DFT results

PBEsol ΔSCF on r2SCAN geometries predicts that silicon-site carbon paired with an oxygen interstitial in β-Si3N4 in P63/m (charge -2, atom: O with 1 C at 1.23 Å, part of the defect) (remark: such values missed their lab check) has an O 1s core-level binding energy shift relative to substitutional O on the N site in charge state +1 of -3.97 eV.

HSE06 ΔSCF on r2SCAN geometries gives an O atom (neighbours Zn at 2.00 Å (which has 4 O), Zn at 2.15 Å (3 O), In at 2.15 Å (5 O), In at 2.25 Å (5 O); 2.05 Å from the defect) at an O vacancy holding one H (charge -1; as H on metal; the missing O was bonded to 2 In and 1 Zn; nearest metals In at 2.0 Å, In at 2.1 Å, Zn at 2.7 Å, Zn at 3.5 Å and In at 3.6 Å) in InGaZnO4 (amorphous, low density, 5.53 g/cm³) (remark: not checked against measurements; a learned potential made the glass; it may ionize in a larger cell; metals trap two of the electrons, and in HSE06 such forms are almost never as stable as charge +1; without the cell's charged background, about 0.2 eV higher per unit of positive charge) a ΔBE(O 1s) relative to the O mean in the defect-free film of -1.02 eV.

LAK ΔSCF on r2SCAN geometries predicts that an O atom (neighbours Ga at 1.86 Å (which has 4 O), In at 2.18 Å (6 O), In at 2.18 Å (6 O)) in amorphous oxide with a metal composition of In:Ga:Zn = 4:2:3 (defect-free quenched configuration #5) (remark: not checked against measurements; a learned potential made the glass) has a ΔBE(O 1s) relative to the O mean in the defect-free film of 0.24 eV.

RPBE ΔSCF on r2SCAN+rVV10 geometries predicts that an O atom (bonded to H, and to 2 Ir of the surface) of intact adsorbed OH on adsorbate-free Ir (111) facet (at a coverage of 0.98/nm²) (remark: not checked against measurements) has an E_B(O 1s) + Φ(adsorbate-free surface) − E_B(O 1s of O bonded to 2 H in gas-phase H2O) of -3.79 eV.

HSE06 ΔSCF on r2SCAN geometries predicts that an O atom (of a hydroxyl; neighbours Ga at 1.94 Å (which has 5 O), Zn at 2.03 Å (4 O); H at 0.968 Å; 0.97 Å from the defect) at interstitial H (charge +1; as a hydroxyl; nearest metals Ga at 2.5 Å, Zn at 2.5 Å, Zn at 2.6 Å, Zn at 2.7 Å and In at 2.8 Å) in amorphous In-Ga-Zn oxide (In:Ga:Zn = 1:1:4) (remark: a learned potential made the glass; without the cell's charged background, about 0.2 eV higher per unit of positive charge) has a ΔBE(O 1s) relative to the O mean in the defect-free film of 1.81 eV.

r2SCAN ΔSCF gives an O atom (neighbours Ga at 1.87 Å (which has 4 O), Ga at 1.88 Å (4 O), Ga at 1.91 Å (3 O); 3.16 Å from the defect) at an O vacancy (charge 0; the missing O was bonded to 2 In and 1 Ga; nearest metals Ga at 1.5 Å, In at 1.7 Å, In at 2.7 Å, Ga at 3.1 Å and Ga at 3.2 Å) in amorphous In-Ga oxide (In:Ga = 1:1) (remark: not checked against measurements; a learned potential made the glass) a ΔBE(O 1s) relative to the O mean in the defect-free film of 0.61 eV.

HSE06 ΔSCF on r2SCAN geometries predicts that an O atom (neighbours Ga at 1.94 Å (which has 6 O), In at 2.06 Å (6 O), In at 2.12 Å (6 O)) in In-Ga-O in the amorphous phase (In:Ga at. ratio 3:1) (defect-free quenched configuration #4) (remark: not checked against measurements; a learned potential made the glass) has a ΔBE(O 1s) relative to the O mean in the defect-free film of -0.41 eV.

RPBE ΔSCF on r2SCAN+rVV10 geometries gives an O atom (bonded to C, and to 2 Mo of the surface) of intact adsorbed acetone on Mo(110), with half a layer of O in threefold hollows (2×1) (coverage 0.89 per nm²) (remark: not checked against measurements) a core-level O 1s binding-energy shift (relative to O bonded to C in gaseous acetone, after adding the adsorbate-free surface's work function) of -0.32 eV.

r2SCAN ΔSCF predicts that an O atom (neighbours Ga at 1.83 Å (which has 4 O), Zn at 1.95 Å (4 O), Ga at 1.96 Å (3 O); 2.96 Å from the defect) at an O vacancy holding one H (charge -1; as H on metal; the missing O was bonded to 1 In and 2 Ga; nearest metals Ga at 1.5 Å, In at 1.6 Å, Ga at 2.3 Å, Ga at 3.3 Å and Zn at 3.6 Å) in amorphous oxide with a metal composition of In:Ga:Zn = 1:4:1 (remark: not checked against measurements; a learned potential made the glass; metals trap two of the electrons, and in HSE06 such forms are almost never as stable as charge +1; without the cell's charged background, about 0.2 eV higher per unit of positive charge) has a ΔBE(O 1s) relative to the O mean in the defect-free film of 0.26 eV.

HSE06 ΔSCF on r2SCAN+rVV10 geometries gives an O atom (in Cl3H2HfO3Zr; bonded to Zr and Hf) of the adsorbed product of the step Hf-O-H* + ZrCl4 → Hf-O-ZrCl3* + HCl (earlier: HfCl4 binds at O-H and loses Cl as HCl, then H2O replaces the grafted group's Cl with OH, releasing HCl (three times)) on SiO2(101) (α-cristobalite, single SiOH: 4.9 nm⁻²) (at a coverage of 0.61/nm²) (remark: not checked against measurements; the product may have lower forms) an O 1s core-level shift with respect to O bound to 2 H atoms in gaseous H2O of -3.47 eV.

LAK ΔSCF on r2SCAN geometries gives an O atom (bonded to 1 Ti at 1.90 Å and 2 Hf at 2.02 to 2.04 Å; 1.8 Å into the monoclinic HfO2(001) from the electrode's outer plane) in a stack of Ti3AlC(001)/monoclinic HfO2(001)/Ti3AlC(001) (remark: atoms' shifts narrowly missed their lab check; one small model of the interface; the stack's own moments are left out; the shift's zero is unsure by a few tenths of an eV) a ΔE_B(O 1s) relative to the m-HfO2(001) average taken 3–5.5 Å from the metal electrode of -0.79 eV.

r2SCAN ΔSCF on HSE06 geometries gives an O atom (bonded to 2 Ga at 1.85 to 1.89 Å and 1 Zn at 2.07 Å; 1.0 Å into the amorphous InGa3Zn2O8 from the interface) in a stack of amorphous Al2O3 on amorphous InGa3Zn2O8 (remark: atoms' shifts narrowly missed their lab check; one small model of the interface) an E_B − ⟨E_B⟩ for O 1s (average taken inside the amorphous InGa3Zn2O8) of -0.18 eV.